In₂Se₃ (indium sesquiselenide) [Imm2], conduction electrons by r2SCAN with spin–orbit coupling (remark: The undoped crystal's own electrons and holes change the coefficient by 10 μV/K or more up to 10¹⁸ per cm³ at 900 K, and the second set's often at heavier doping and lower temperature too. Those values hang on the gap, and on giving electrons and holes the same relaxation time. r2SCAN usually makes a gap too narrow. HSE06 gives these bands a gap of 1.14 eV) -> 600 K Seebeck coefficient when doped to 1e+18 carriers per cubic centimeter -335 μV/K, 600 K Seebeck coefficient when doped to 1e+19 carriers per cubic centimeter -157 μV/K, 600 K Seebeck coefficient when doped to 1e+20 carriers per cubic centimeter -51 μV/K
iridarsenite (iridium diarsenide), p-type transport by r2SCAN with spin–orbit coupling (remark: The undoped crystal's own electrons and holes change the coefficient by 10 μV/K or more up to 10¹⁸ per cm³ at 900 K, and the second set's often at heavier doping and lower temperature too. Those values hang on the gap, and on giving electrons and holes the same relaxation time. r2SCAN usually makes a gap too narrow. HSE06 gives these bands a gap of 1.28 eV) -> 600 K Seebeck coefficient when doped to 1e+18 carriers per cubic centimeter 659 μV/K, 600 K Seebeck coefficient when doped to 1e+19 carriers per cubic centimeter 463 μV/K, 600 K Seebeck coefficient when doped to 1e+20 carriers per cubic centimeter 278 μV/K, 600 K Seebeck coefficient when doped to 1e+21 carriers per cubic centimeter 128 μV/K
Ag2BeSnSe4 [I-42m], holes by HSE06 with spin–orbit coupling -> 600 K Seebeck coefficient when doped to 1e+18 carriers per cubic centimeter 610 μV/K, 600 K Seebeck coefficient when doped to 1e+19 carriers per cubic centimeter 422 μV/K, 600 K Seebeck coefficient when doped to 1e+20 carriers per cubic centimeter 250 μV/K, 600 K Seebeck coefficient when doped to 1e+21 carriers per cubic centimeter 114 μV/K
Ta₂W₂O₁₁ [R3̄m], p-type transport by r2SCAN with spin–orbit coupling -> 600 K Seebeck coefficient when doped to 1e+18 carriers per cubic centimeter 838 μV/K, 600 K Seebeck coefficient when doped to 1e+19 carriers per cubic centimeter 640 μV/K, 600 K Seebeck coefficient when doped to 1e+20 carriers per cubic centimeter 441 μV/K, 600 K Seebeck coefficient when doped to 1e+21 carriers per cubic centimeter 241 μV/K
AgInGeTe₄ [I4̄], conduction electrons by r2SCAN with spin–orbit coupling (remark: The undoped crystal's own electrons and holes change the coefficient by 10 μV/K or more up to 10¹⁹ per cm³ at 900 K, and the second set's often at heavier doping and lower temperature too. Those values hang on the gap, and on giving electrons and holes the same relaxation time. r2SCAN usually makes a gap too narrow. HSE06 gives these bands a gap of 1.10 eV) -> 600 K Seebeck coefficient when doped to 1e+18 carriers per cubic centimeter -577 μV/K, 600 K Seebeck coefficient when doped to 1e+19 carriers per cubic centimeter -385 μV/K, 600 K Seebeck coefficient when doped to 1e+20 carriers per cubic centimeter -213 μV/K, 600 K Seebeck coefficient when doped to 1e+21 carriers per cubic centimeter -88 μV/K
Sr₄LaO(BO₃)₃ [Cm], conduction electrons by HSE06 with spin–orbit coupling -> 600 K Seebeck coefficient when doped to 1e+18 carriers per cubic centimeter -510 μV/K, 600 K Seebeck coefficient when doped to 1e+19 carriers per cubic centimeter -314 μV/K, 600 K Seebeck coefficient when doped to 1e+20 carriers per cubic centimeter -138 μV/K, 600 K Seebeck coefficient when doped to 1e+21 carriers per cubic centimeter -41 μV/K
Ta₃AlC₂ MAX phase, conduction electrons by HSE06 with spin–orbit coupling -> 600 K Seebeck coefficient when doped to 1e+18 carriers per cubic centimeter -18 μV/K, 600 K Seebeck coefficient when doped to 1e+19 carriers per cubic centimeter -21 μV/K, 600 K Seebeck coefficient when doped to 1e+20 carriers per cubic centimeter -46 μV/K, 600 K Seebeck coefficient when doped to 1e+21 carriers per cubic centimeter -72 μV/K
Ag₂MgSnSe₄ [I4̄], p-type transport by r2SCAN with spin–orbit coupling (remark: The undoped crystal's own electrons and holes change the coefficient by 10 μV/K or more up to 10¹⁹ per cm³ at 900 K, and the second set's often at heavier doping and lower temperature too. Those values hang on the gap, and on giving electrons and holes the same relaxation time. r2SCAN usually makes a gap too narrow. HSE06 gives these bands a gap of 1.27 eV) -> 600 K Seebeck coefficient when doped to 1e+18 carriers per cubic centimeter 628 μV/K, 600 K Seebeck coefficient when doped to 1e+19 carriers per cubic centimeter 435 μV/K, 600 K Seebeck coefficient when doped to 1e+20 carriers per cubic centimeter 254 μV/K, 600 K Seebeck coefficient when doped to 1e+21 carriers per cubic centimeter 120 μV/K
YAg₃Te₃ [R3̄], p-type transport by r2SCAN with spin–orbit coupling -> 600 K Seebeck coefficient when doped to 1e+18 carriers per cubic centimeter 482 μV/K, 600 K Seebeck coefficient when doped to 1e+19 carriers per cubic centimeter 294 μV/K, 600 K Seebeck coefficient when doped to 1e+20 carriers per cubic centimeter 165 μV/K, 600 K Seebeck coefficient when doped to 1e+21 carriers per cubic centimeter 61 μV/K
Ba₂Cu₂ZrS₅ [C2/m], p-type transport by r2SCAN with spin–orbit coupling (remark: The undoped crystal's own electrons and holes change the coefficient by 10 μV/K or more up to 10¹⁹ per cm³ at 600 K and up to 10²⁰ at 900 K, and the second set's often at heavier doping and lower temperature too. Those values, of which some even have their sign reversed, hang on the gap, and on giving electrons and holes the same relaxation time. r2SCAN usually makes a gap too narrow. HSE06 gives these bands a gap of 0.95 eV) -> 600 K Seebeck coefficient when doped to 1e+18 carriers per cubic centimeter -14 μV/K, 600 K Seebeck coefficient when doped to 1e+19 carriers per cubic centimeter 299 μV/K, 600 K Seebeck coefficient when doped to 1e+20 carriers per cubic centimeter 232 μV/K, 600 K Seebeck coefficient when doped to 1e+21 carriers per cubic centimeter 110 μV/K
CsBa2Nb3O10 [P4/mmm], holes by HSE06 with spin–orbit coupling -> 600 K Seebeck coefficient when doped to 1e+18 carriers per cubic centimeter 691 μV/K, 600 K Seebeck coefficient when doped to 1e+19 carriers per cubic centimeter 493 μV/K, 600 K Seebeck coefficient when doped to 1e+20 carriers per cubic centimeter 297 μV/K, 600 K Seebeck coefficient when doped to 1e+21 carriers per cubic centimeter 133 μV/K
ordered Rb₀.₅Li₀.₅NH₂ [Pnma], conduction electrons by HSE06 with spin–orbit coupling -> 600 K Seebeck coefficient when doped to 1e+18 carriers per cubic centimeter -489 μV/K, 600 K Seebeck coefficient when doped to 1e+19 carriers per cubic centimeter -294 μV/K, 600 K Seebeck coefficient when doped to 1e+20 carriers per cubic centimeter -123 μV/K
SrCrO₄ (strontium chromate(VI)) [I4₁/a], conduction electrons by HSE06 with spin–orbit coupling -> 600 K Seebeck coefficient when doped to 1e+18 carriers per cubic centimeter -753 μV/K, 600 K Seebeck coefficient when doped to 1e+19 carriers per cubic centimeter -555 μV/K, 600 K Seebeck coefficient when doped to 1e+20 carriers per cubic centimeter -360 μV/K, 600 K Seebeck coefficient when doped to 1e+21 carriers per cubic centimeter -184 μV/K
SiSe₂ (silicon(IV) selenide) [I4/mcm], conduction electrons by HSE06 with spin–orbit coupling -> 600 K Seebeck coefficient when doped to 1e+18 carriers per cubic centimeter -520 μV/K, 600 K Seebeck coefficient when doped to 1e+19 carriers per cubic centimeter -324 μV/K, 600 K Seebeck coefficient when doped to 1e+20 carriers per cubic centimeter -158 μV/K, 600 K Seebeck coefficient when doped to 1e+21 carriers per cubic centimeter -97 μV/K
huntite-type YSc₃(BO₃)₄, conduction electrons by HSE06 with spin–orbit coupling (remark: The electrons are so heavy that they may hop rather than move in bands, which the calculation assumes) -> 600 K Seebeck coefficient when doped to 1e+18 carriers per cubic centimeter -818 μV/K, 600 K Seebeck coefficient when doped to 1e+19 carriers per cubic centimeter -620 μV/K, 600 K Seebeck coefficient when doped to 1e+20 carriers per cubic centimeter -421 μV/K, 600 K Seebeck coefficient when doped to 1e+21 carriers per cubic centimeter -220 μV/K
ordered InSe₀.₇₅S₀.₂₅ [P6₃mc], conduction electrons by HSE06 with spin–orbit coupling -> 600 K Seebeck coefficient when doped to 1e+18 carriers per cubic centimeter -343 μV/K, 600 K Seebeck coefficient when doped to 1e+19 carriers per cubic centimeter -158 μV/K, 600 K Seebeck coefficient when doped to 1e+20 carriers per cubic centimeter -48 μV/K
LiNbO₂ (lithium niobite) [R3m], conduction electrons by HSE06 with spin–orbit coupling -> 600 K Seebeck coefficient when doped to 1e+18 carriers per cubic centimeter -814 μV/K, 600 K Seebeck coefficient when doped to 1e+19 carriers per cubic centimeter -616 μV/K, 600 K Seebeck coefficient when doped to 1e+20 carriers per cubic centimeter -418 μV/K, 600 K Seebeck coefficient when doped to 1e+21 carriers per cubic centimeter -224 μV/K
CsAuF4 [Immm], electrons by HSE06 with spin–orbit coupling -> 600 K Seebeck coefficient when doped to 1e+18 carriers per cubic centimeter -768 μV/K, 600 K Seebeck coefficient when doped to 1e+19 carriers per cubic centimeter -569 μV/K, 600 K Seebeck coefficient when doped to 1e+20 carriers per cubic centimeter -370 μV/K, 600 K Seebeck coefficient when doped to 1e+21 carriers per cubic centimeter -167 μV/K
ZnBeSe₂ [I4̄2d], conduction electrons by r2SCAN with spin–orbit coupling -> 600 K Seebeck coefficient when doped to 1e+18 carriers per cubic centimeter -514 μV/K, 600 K Seebeck coefficient when doped to 1e+19 carriers per cubic centimeter -319 μV/K, 600 K Seebeck coefficient when doped to 1e+20 carriers per cubic centimeter -158 μV/K, 600 K Seebeck coefficient when doped to 1e+21 carriers per cubic centimeter -73 μV/K
ordered SnTe₀.₂₅Se₀.₅S₀.₂₅ [P2/m], p-type transport by HSE06 with spin–orbit coupling -> 600 K Seebeck coefficient when doped to 1e+18 carriers per cubic centimeter -31 μV/K, 600 K Seebeck coefficient when doped to 1e+19 carriers per cubic centimeter -21 μV/K, 600 K Seebeck coefficient when doped to 1e+20 carriers per cubic centimeter 84 μV/K, 600 K Seebeck coefficient when doped to 1e+21 carriers per cubic centimeter 73 μV/K
ordered BaSr₁.₅Ca₀.₅MgSi₂O₈ [Pm], p-type transport by r2SCAN with spin–orbit coupling -> 600 K Seebeck coefficient when doped to 1e+18 carriers per cubic centimeter 825 μV/K, 600 K Seebeck coefficient when doped to 1e+19 carriers per cubic centimeter 626 μV/K, 600 K Seebeck coefficient when doped to 1e+20 carriers per cubic centimeter 428 μV/K, 600 K Seebeck coefficient when doped to 1e+21 carriers per cubic centimeter 232 μV/K
LiMgAsO4 [Pnma], electrons by r2SCAN with spin–orbit coupling -> 600 K Seebeck coefficient when doped to 1e+18 carriers per cubic centimeter -496 μV/K, 600 K Seebeck coefficient when doped to 1e+19 carriers per cubic centimeter -300 μV/K, 600 K Seebeck coefficient when doped to 1e+20 carriers per cubic centimeter -128 μV/K
InAl3N4 [Cm], holes by HSE06 with spin–orbit coupling -> 600 K Seebeck coefficient when doped to 1e+18 carriers per cubic centimeter 708 μV/K, 600 K Seebeck coefficient when doped to 1e+19 carriers per cubic centimeter 510 μV/K, 600 K Seebeck coefficient when doped to 1e+20 carriers per cubic centimeter 312 μV/K, 600 K Seebeck coefficient when doped to 1e+21 carriers per cubic centimeter 130 μV/K
SrAl₂O(BO₃)₂ [R3̄c], p-type transport by HSE06 with spin–orbit coupling (remark: The holes are so heavy that they may hop rather than move in bands, which the calculation assumes) -> 600 K Seebeck coefficient when doped to 1e+18 carriers per cubic centimeter 840 μV/K, 600 K Seebeck coefficient when doped to 1e+19 carriers per cubic centimeter 641 μV/K, 600 K Seebeck coefficient when doped to 1e+20 carriers per cubic centimeter 443 μV/K, 600 K Seebeck coefficient when doped to 1e+21 carriers per cubic centimeter 243 μV/K
Na₂ZnSi₂O₆ [Fdd2], p-type transport by r2SCAN with spin–orbit coupling (remark: The holes are so heavy that they may hop rather than move in bands, which the calculation assumes) -> 600 K Seebeck coefficient when doped to 1e+18 carriers per cubic centimeter 857 μV/K, 600 K Seebeck coefficient when doped to 1e+19 carriers per cubic centimeter 658 μV/K, 600 K Seebeck coefficient when doped to 1e+20 carriers per cubic centimeter 460 μV/K, 600 K Seebeck coefficient when doped to 1e+21 carriers per cubic centimeter 263 μV/K
SrBi₂O₄ [R3̄m], conduction electrons by r2SCAN with spin–orbit coupling -> 600 K Seebeck coefficient when doped to 1e+18 carriers per cubic centimeter -764 μV/K, 600 K Seebeck coefficient when doped to 1e+19 carriers per cubic centimeter -566 μV/K, 600 K Seebeck coefficient when doped to 1e+20 carriers per cubic centimeter -367 μV/K, 600 K Seebeck coefficient when doped to 1e+21 carriers per cubic centimeter -169 μV/K
beta′-molybdic anhydride, conduction electrons by HSE06 with spin–orbit coupling -> 600 K Seebeck coefficient when doped to 1e+18 carriers per cubic centimeter -646 μV/K, 600 K Seebeck coefficient when doped to 1e+19 carriers per cubic centimeter -448 μV/K, 600 K Seebeck coefficient when doped to 1e+20 carriers per cubic centimeter -253 μV/K, 600 K Seebeck coefficient when doped to 1e+21 carriers per cubic centimeter -80 μV/K
Cu₃PO₄ (cuprous phosphate) [P4̄3m], p-type transport by r2SCAN with spin–orbit coupling (remark: The undoped crystal's own electrons and holes change the coefficient by 10 μV/K or more up to 10²¹ per cm³ at 300 K, up to 10²¹ at 600 K and up to 10²¹ at 900 K, and the second set's often at heavier doping and lower temperature too. Those values, of which some even have their sign reversed, hang on the overlap, and on giving electrons and holes the same relaxation time. r2SCAN can close a real gap. HSE06 gives these bands a gap of 1.15 eV) -> 600 K Seebeck coefficient when doped to 1e+18 carriers per cubic centimeter -3 μV/K, 600 K Seebeck coefficient when doped to 1e+19 carriers per cubic centimeter -2 μV/K, 600 K Seebeck coefficient when doped to 1e+20 carriers per cubic centimeter 3 μV/K, 600 K Seebeck coefficient when doped to 1e+21 carriers per cubic centimeter 33 μV/K
Ba₂YGaTe₅ [Cmc2₁], conduction electrons by r2SCAN with spin–orbit coupling (remark: The undoped crystal's own electrons and holes change the coefficient by 10 μV/K or more up to 10¹⁸ per cm³ at 600 K and up to 10¹⁹ at 900 K, and the second set's often at heavier doping and lower temperature too. Those values hang on the gap, and on giving electrons and holes the same relaxation time. r2SCAN usually makes a gap too narrow. HSE06 gives these bands a gap of 0.82 eV) -> 600 K Seebeck coefficient when doped to 1e+18 carriers per cubic centimeter -442 μV/K, 600 K Seebeck coefficient when doped to 1e+19 carriers per cubic centimeter -276 μV/K, 600 K Seebeck coefficient when doped to 1e+20 carriers per cubic centimeter -117 μV/K
NaMgH₃ (sodium magnesium hydride) [Pnma], conduction electrons by r2SCAN with spin–orbit coupling -> 600 K Seebeck coefficient when doped to 1e+18 carriers per cubic centimeter -570 μV/K, 600 K Seebeck coefficient when doped to 1e+19 carriers per cubic centimeter -375 μV/K, 600 K Seebeck coefficient when doped to 1e+20 carriers per cubic centimeter -202 μV/K, 600 K Seebeck coefficient when doped to 1e+21 carriers per cubic centimeter -110 μV/K
Ge3Te2Se [P3m1], holes by HSE06 with spin–orbit coupling -> 600 K Seebeck coefficient when doped to 1e+18 carriers per cubic centimeter 484 μV/K, 600 K Seebeck coefficient when doped to 1e+19 carriers per cubic centimeter 347 μV/K, 600 K Seebeck coefficient when doped to 1e+20 carriers per cubic centimeter 166 μV/K, 600 K Seebeck coefficient when doped to 1e+21 carriers per cubic centimeter 72 μV/K
YSc₃S₆ [P2₁/m], conduction electrons by r2SCAN with spin–orbit coupling (remark: The undoped crystal's own electrons and holes change the coefficient by 10 μV/K or more up to 10¹⁸ per cm³ at 900 K, and the second set's often at heavier doping and lower temperature too. Those values hang on the gap, and on giving electrons and holes the same relaxation time. r2SCAN usually makes a gap too narrow. HSE06 gives these bands a gap of 1.55 eV) -> 600 K Seebeck coefficient when doped to 1e+18 carriers per cubic centimeter -578 μV/K, 600 K Seebeck coefficient when doped to 1e+19 carriers per cubic centimeter -380 μV/K, 600 K Seebeck coefficient when doped to 1e+20 carriers per cubic centimeter -189 μV/K, 600 K Seebeck coefficient when doped to 1e+21 carriers per cubic centimeter -41 μV/K